r2SCAN+rVV10 gives the (101) surface of BaMgBiF (P4/nmm) (terminated by Ba over MgF, from the bulk band edges) an ionization potential of 2.9 eV. r²SCAN gives Cu migration by the interstitial mechanism in HfO2 (Pca21) (polar orthorhombic, charge +2, unpaired electrons: 1) a migration barrier height along [0 0 1] of 1.83 eV, an upper limit on E_mig for (0 1 0) in-plane diffusion of 2.21 eV and an upper bound on the 3D migration barrier of 3.47 eV. r²SCAN predicts that the (001) surface of BaMgInAl2 (Imm2) (terminated by half a layer of Ba over Al) has an electron work function of 2.4 eV. r²SCAN gives the (001) surface of Mn6Ga2C (P4/mmm) (ending in Mn2C over MnGa) an electron work function of 4.4 eV. r2SCAN with HSE06 band edges gives N on As's site in RhSbAs (P21/c) (in the growth that favours it most) a midgap formation energy of 3.50 eV. r2SCAN with HSE06 band edges gives interstitial H in CdGeN2 (Pna21) a trap level Et − Ev (+1/0) of 2.25 eV and a trap depth Ec − Et (+1/0) of 0.02 eV. HSE predicts that a pair made of a N-on-O substitution and a Mg-on-Zn substitution (N_O–Mg_Zn) in InGaZnO4 (P2/m) (ordered arrangement of the alloy atoms) (remark: Mg_Zn–N_O(+5) has rearranged away from the named sites; Mg_Zn–N_O(+5) may not be converged; shallow levels aren't counted) has a max. stable charge state of 5 e. r²SCAN gives the (10-11) surface of Nb4VS8 (P6_3/mmc) (terminated by 2 S over 4 Nb) an electron work function of 4.0 eV. HSE gives the (001) surface of Ag3AsS4 (I-42m) (terminated by half a layer of Ag over 2 S, from the bulk band edges) an electron affinity χ of 4.3 eV. r2SCAN+rVV10 gives a random substitutional alloy of W0.75V0.25S2 (R3m) a formation energy of -0.9 eV/atom. HSE gives the (001) surface of K2MoO3S (C2/m) (terminated by S over O, from the bulk band edges) an electron affinity χ of 2.9 eV. r²SCAN gives the (010) surface of BaRh2Si9 (C2/c) (terminated by half a layer of Si over Ba) a calculated Eg,surf of 0.00 eV. r²SCAN gives the (010) surface of YB3O6 (Ibam) (terminated by B over O, from the bulk band edges) an electron affinity χ of 2.0 eV. r2SCAN+rVV10 gives the (001) surface of Ba5P4 (Pnma) (ending in 2 Ba over 2 Ba and P, from the bulk band edges) an electron affinity χ of 0.9 eV. r²SCAN predicts that a dilute Al impurity in Cr3PdN (P-4m2) (remark: it replaces Cr) has a heat of solution ΔH_sol at the solubility limit of 1.07 eV and a volume change ΔV of -0.4 Å³ per solute atom. r²SCAN predicts that the (110) surface of Dy2NiSn6 (Cmmm) (terminated by Sn over Dy) has a surface relaxation Δz of the outer Sn atoms (relative to the slab center, outward positive) of -0.06 Å.